| Crystal | Symmetry | System | Functional | Result |
|---|---|---|---|---|
| FeNi₂ | Pmma | - | DFT (r2SCAN) | incompressibility 206 GPa |
| In₂GaAlAs₄ | R3m | - | r²SCAN+rVV10 | shear elastic modulus 35 GPa; elastic modulus (E) 90 GPa |
| AcBiO2Te | Cmcm | - | r²SCAN+rVV10 | total magnetic moment per atom 0.0 μ_B/atom |
| LaRhGe₂(131) slab | Cmcm | - | DFT (r2SCAN) | non-dissociative H₂ adsorption energy with the r2SCAN functional -0.14 eV |
| Na₃Pr₂YO₆ | C2/m | - | r²SCAN+rVV10 | electron band mass 0.95 m_e |
| La₂MgTe₃Se | Pnma | - | hybrid DFT (HSE06) | volume per atom 37 Å³/atom |
| Gd₂Os | I4/mmm | - | r²SCAN+rVV10 | total magnetic moment per atom 0.0 μ_B/atom |
| MgZrN₂ | R-3m | - | r²SCANh | formation energy per atom -1.6 eV/atom |
| WAlGe | P3₂12 | - | DFT (r2SCAN) | formation energy per atom -0.1 eV/atom |
| Ti₁₂Mo₄N₁₅ | Fmm2 | - | DFT (r2SCAN) | shear elastic modulus 184 GPa; elastic modulus (E) 460 GPa |
| Cd₅Al₄S₁₁ | C2 | - | r²SCAN+rVV10 | volume per atom 23 Å³/atom |
| Zr₃NbCu₈Si₈ | P4/mmm | interstitial hydrogen atom (Hᵢ) | DFT (r2SCAN) | interstitial hydrogen binding energy -1.30 eV; effective volume of one added hydrogen atom 4.8 Å3; ΔM_tot of the cell on adding one H atom 0.00 μ_B |
| InRe3N6 | P-62m | - | DFT (r2SCAN) | formation energy per atom -0.1 eV/atom |
| Ni₁₂Au₂HgSn₅(010) slab | Fmm2 | - | DFT (r2SCAN) | ΔE_O* (r2SCAN) 2.43 eV; ΔE_OOH* (r2SCAN) 4.17 eV; r2SCAN adsorption energy of O relative to that of OOH -1.74 eV |
| Ruddlesden–Popper SrDy₂Al₂O₇ | - | - | DFT (r2SCAN) | crystal density 7.25 g/cm3; decomposition energy (negative if stable) -4 meV/atom |
| Cu₂SeS(114) slab | I-42d | - | DFT (PBEsol) | surface energy γ 0.5 J m⁻² |